First-principles data

bare Ru(0001) surface, C atom (bonded to H and 2 C, and to Ru of the surface) of intact adsorbed hexafluoroacetylacetone (enol), θ = 0.99 nm⁻²
functional: PBEsol ΔSCF on r2SCAN+rVV10 geometries
remark: not checked against measurements
core-level C 1s binding-energy shift (relative to C bonded to H and 2 C in gaseous Hhfac, after adding the adsorbate-free surface's work function): -2.17 eV

a-SiO₂ with CH₃ bonded to surface Si at 4.1 groups/nm², C atom (in C2H6In; bonded to 3 H and In; one of 2 alike) of reacted InMe3 (split into C2H6In (on O) and CH3 (on Si)), θ = 0.69 nm⁻²
functional: HSE06 ΔSCF on r2SCAN+rVV10 geometries
remark: not checked against measurements; one small patch, and a learned potential made the glass; other products may be lower
core-level C 1s binding-energy shift (relative to C bonded to 3 H and In in gaseous InMe3): -0.12 eV

hydroxylated alpha-phase Al₂O₃ (0001) with 15.3 × 10¹⁴ bridging OH groups per cm², C atom (in C2H6AlO; bonded to 2 H, C and Al) of the adsorbed product of the step O-AlEt2* + H2O → O-AlEt(OH)* + C2H6 (earlier: AlEt3 monomer binds at O-H and loses Et as C2H6), θ = 0.73 nm⁻²
functional: PBEsol ΔSCF on r2SCAN+rVV10 geometries
remark: not checked against measurements; the product may have lower forms
core-level C 1s binding-energy shift (relative to C bonded to 2 H, C and Al in gaseous AlEt3): -1.49 eV

diamond cubic Si, antimony–carbon complex (Sb_Si–Cᵢ), charge -1, atom: C with 3 Si at 1.77 to 1.79 Å, part of the defect
functional: r2SCAN ΔSCF
remark: such values missed their lab check; one k-point can split like atoms by about 0.3 eV
core-level C 1s binding-energy shift (relative to C on Si's site at charge 0): -2.95 eV
initial-state part of the C 1s shift (relative to C on Si's site at charge 0): -2.89 eV
final-state (screening) part of the C 1s shift (relative to C on Si's site at charge 0): -0.06 eV

bare Mo(110) surface, C atom (bonded to H and 2 C, and to Mo of the surface) of intact adsorbed CoCp2, θ = 0.89 nm⁻²
functional: PBEsol ΔSCF on r2SCAN+rVV10 geometries
remark: not checked against measurements; partly dissociated, with a bond stretched by over 18%
core-level C 1s binding-energy shift (relative to C bonded to 4 H in gaseous CH4, after adding the adsorbate-free surface's work function): -2.22 eV

hydroxylated monoclinic HfO₂(1̄11) surface (2.3 terminal OH/nm², 2.3 bridging OH/nm²), C atom (bonded to 2 N, and to Hf of the surface) of intact adsorbed 1,3-dimethylimidazol-2-ylidene, θ = 0.76 nm⁻²
functional: PBEsol ΔSCF on r2SCAN+rVV10 geometries
remark: not checked against measurements
core-level C 1s binding-energy shift (relative to C bonded to 2 N in gaseous IMe): 0.85 eV